With PET-OMat-S (machine-learned potential), we obtain for Mn2Ir3Ni3 [P4mm] a bulk modulus B of 196 GPa. With DFT (r2SCAN), we obtain for Au (gold) [#225] a bulk modulus B of 155 GPa. Measurements on it find a bulk modulus of 165 GPa (typical value). With DFT-PBE, we obtain for LaBiGa₂O₆ [#123] a bulk modulus B of 173 GPa. Calculations on ScGa₂AlN₄ [#65] with PET-OMAD-S (machine-learned potential) yield a bulk modulus B of 218 GPa. With DFT-PBEsol, we obtain for B2 ruthenium monoaluminide (keeping the RuGa lattice) a bulk modulus B of 208 GPa. Measurements on unstrained RuAl (Pm-3m) find a bulk modulus of 208 GPa. With BLYP, we obtain for beta-HgS [F-43m] (on the lattice of CdS) a bulk modulus B of 52 GPa. In experiments on unstrained HgS (cinnabar), the bulk modulus is 19.4 GPa (isothermal, powder XRD). With PET-OMat-S (machine-learned potential), we obtain for CSi₃ [#63] a bulk modulus B of 124 GPa. Calculations on InAlO3 [R3m] with vdW-DF2 yield a bulk modulus B of 157 GPa. With DFT-PBEsol, we obtain for SnSi3 [P-4m2] (on the lattice of GeSi3) a bulk modulus B of 123 GPa. Calculations on TiN [P63/mmc] (on the lattice of ZrN) with MACE-MPA-0 (machine-learned potential) yield a bulk modulus B of 68 GPa. As measured, unstrained TiN (cubic, Fm-3m) has a bulk modulus of 325 GPa. Calculations on NbTaC₂ [#123] with MACE-MPA-0 (machine-learned potential) yield a bulk modulus B of 362 GPa. Calculations on Nb₂Mo₃ [#139] with PET-MAD-S 1.6 (machine-learned potential) yield a bulk modulus B of 151 GPa.